Computed values

Compound	Symmetry	Case	Functional	Result	lab value
SrPb$_{2}$O$_{3}$	P2$_{1}$3, no. 198	-	r2SCAN	mean electron effective mass 0.61 electron masses	-
K$_{3}$MoO$_{3}$(PO$_{4}$)	C2/m, no. 12	-	HSE06	calculated band gap 4.9 eV	-
Ta$_{4}$O$_{5}$	Cmmm, no. 65	-	r2SCAN+rVV10	width of the hyperbolic range of photon energy 0.00 eV; chroma C* 4; lightness L* 69; redness a* 1; yellowness b* -4; least plasma energy over polarisations 2.67 eV	-
ScPdSn	P-62c, no. 190	-	r2SCAN	volume 19 Å³ per atom	-
La$_{8}$Pt$_{3}$Au$_{3}$	R32, no. 155	-	r2SCAN, from the Fermi surface	mean plasma frequency 1.89 eV	-
O3-NaCoO2	R-3m	temperature: 300	r2SCAN+U	share of the heat-carrying phonons' scattering that is by four-phonon collisions at 300 K by the Boltzmann equation in r2SCAN+U 10 %; free path beyond which half of the heat is carried at 300 K by the Boltzmann equation in r2SCAN+U 50.4 nm	-
K$_{4}$PdH$_{4}$Te	C2/m, no. 12	-	r2SCAN	calculated band gap 2.4 eV	-
K2MgTiS4	P2	-	r2SCAN	volume 22 Å³ per atom	-
rubidium tribromide	Pnma, no. 62	-	DD-r2SCANH with spin-orbit coupling	calculated band gap 4.4 eV	-
Ru4CuGa3	Im-3m	-	PBE	net magnetic moment 0.0 μB per atom	-
La$_{3}$SiH$_{4}$	P4/mmm, no. 123	-	r2SCAN	volume 18 Å³ per atom	-
L12 LaPb$_{3}$	-	-	phonons alone in r2SCAN, at 300 K	mean free path of electrons at 300 K in r2SCAN 4.9 nm	-
Cs2Sr2(CO3)3	I213	-	r2SCAN	formation energy -2.2 eV per atom	-
Na2V3O6F5	Cc	wavelength: 1064	at 1064 nm, r2SCAN carried to HSE06's gap by Miller's rule	phase-matched effective d at 1064 nm in the best direction 5.66 pm/V; phase-matched d²/n³ at 1064 nm 5.65 pm²/V²; powder's d at 1064 nm 9.11 pm/V; largest d for like polarisations at 1064 nm 14.13 pm/V	-
cubic perovskite lead metagermanate	-	-	r2SCAN	density 9.61 g/cm³; energy above competing phases 177 meV/atom; cohesive energy 4.51 eV/atom	PbGeO3 (phase not stated): density 6.54 g/cm³ (single crystal)
sulfur tetrabromide	Pmmn, no. 59	-	HSE06	calculated least direct gap 1.82 eV	-